Calculated properties

Within optB88-vdW, the Ag$_{\mathrm{Ti}}$ defect in Hf$_3$Ti$_2$C$_5$ in C2/m (1 in every 6 substituted) is found to have a density of states within about 0.4 eV of the Fermi level of 0.246 states/eV per atom.
Ti$_3$Pt in Pm$\bar{3}$n was studied in DFT-PBEsol, where its density of states within about 0.4 eV of the Fermi level equals 1.216 states/eV per atom.
Within hybrid DFT (HSE06), the neutral Ag$_{\mathrm{Mg}}$ defect in Mg$_3$Y$_3$AuAgCu in P3 (simulation box of 27 atoms) is found to have a density of states within about 0.4 eV of the Fermi level of 0.657 states/eV per atom.
Within optB88-vdW, the neutral V$_{\mathrm{Nb}}$ defect in NbCuSe$_2$ in P6$_3$mc (simulation box of 32 atoms) is found to have a density of states within about 0.4 eV of the Fermi level of 0.288 states/eV per atom.
Within MS1, TiMo$_2$TaS$_8$ in P$\bar{6}$m2 is found to have a density of states within about 0.4 eV of the Fermi level of 0.278 states/eV per atom.
Within hybrid DFT (HSE06), the neutral V$_{\mathrm{Y}}$ defect in LaYGaAl in F$\bar{4}$3m (simulation box of 32 atoms) is found to have a density of states within about 0.4 eV of the Fermi level of 0.403 states/eV per atom.
Within DFT-PBEsol, Nb4AsP3 in Cm is found to have a density of states within about 0.4 eV of the Fermi level of 0.274 states/eV per atom.
The neutral H$_{\mathrm{i}}$ defect in CuSbSnS$_4$ in Imma (simulation box of 28 atoms) was studied in rMS-RPBEl, where its density of states within about 0.4 eV of the Fermi level equals 0.193 states/eV per atom.
Within DFT (r2SCAN), the Zn$_{\mathrm{Cu}}$ defect in Rh$_2$CuSi in Fm$\bar{3}$m (1 in every 8 substituted) is found to have a density of states within about 0.4 eV of the Fermi level of 0.353 states/eV per atom.
Within DFT (r2SCAN), the neutral N$_{\mathrm{C}}$ defect in Ti$_2$Nb$_2$CN$_3$ in P4/mmm (simulation box of 32 atoms) is found to have a density of states within about 0.4 eV of the Fermi level of 0.438 states/eV per atom.
Within r2SCAN+D3(BJ), Zr$_4$S$_2$Se$_5$Te in P3m1 is found to have a density of states within about 0.4 eV of the Fermi level of 0.167 states/eV per atom.
The neutral Mo$_{\mathrm{Rh}}$ defect (next to 2 Mo and 10 Rh) in MoRh$_7$ in Fm$\bar{3}$m (simulation box of 32 atoms) was studied in hybrid DFT (HSE06), where its density of states within about 0.4 eV of the Fermi level equals 0.741 states/eV per atom.
Within DFT-PBEsol, the neutral V$_{\mathrm{Se}}$ defect (site 4 of 7) in Y$_4$ScSe$_7$ in Cm (simulation box of 36 atoms) is found to have a density of states within about 0.4 eV of the Fermi level of 0.303 states/eV per atom.
The Ga$_{\mathrm{Sn}}$ defect in Hf$_4$SnC$_2$Bi in P$\bar{6}$m2 (1 in every 4 substituted) was studied in DFT (LDA), where its density of states within about 0.4 eV of the Fermi level equals 0.399 states/eV per atom.
The Cd$_{\mathrm{Sb}}$ defect (site 3 of 3) in hexagonal Sb$_2$Te in P$\bar{3}$m1 (1 in every 24 substituted) was studied in MS-PBEl, where its density of states within about 0.4 eV of the Fermi level equals 0.253 states/eV per atom.
Within rVV10, Ge substituting for Se (site 1 of 2) in 4Hb-TaSe2 in P63/mmc (1 in 24) is found to have a density of states within about 0.4 eV of the Fermi level of 0.575 states/eV per atom.
Sb substituting for Bi in Ba3ScBi2O9 in P-3m1 (1 in 4) was studied in DFT (r2SCAN), where its density of states within about 0.4 eV of the Fermi level equals 0.113 states/eV per atom.
Within optB86b-vdW+U, anti-CdI2-type Ti$_2$O in P$\bar{3}$m1 is found to have a density of states within about 0.4 eV of the Fermi level of 0.431 states/eV per atom.
Within DFT-PBEsol, the Pb$_{\mathrm{In}}$ defect in Au$_5$In in P4/mmm (1 in every 4 substituted) is found to have a density of states within about 0.4 eV of the Fermi level of 0.330 states/eV per atom.
Within HSEsol, Fe2Co2Al7 in C2/m is found to have a density of states within about 0.4 eV of the Fermi level of 0.162 states/eV per atom, a spin polarisation near the Fermi level of 11.17 % and a largest spin moment on one atom of 2.355 μB.
Within vdW-DF-cx, the Pd$_{\mathrm{Ru}}$ defect (site 1 of 5) in Ru$_4$Ir in P$\bar{6}$m2 (doped with 4.17% palladium) is found to have a density of states within about 0.4 eV of the Fermi level of 0.865 states/eV per atom.
Within DFT-PBEsol, the neutral Si$_{\mathrm{Sn}}$ defect (next to 1 Ge, 2 Si and 1 Sn) in Si$_4$GeSn$_3$ in Pmm2 (simulation box of 32 atoms) is found to have a density of states within about 0.4 eV of the Fermi level of 0.089 states/eV per atom.
Within hybrid DFT (HSE06), Au$_4$Cu$_3$Zn in C2/m is found to have a density of states within about 0.4 eV of the Fermi level of 0.240 states/eV per atom.
Within r2SCAN+D4, Mg$_4$LaZn in Pmma is found to have a density of states within about 0.4 eV of the Fermi level of 0.505 states/eV per atom.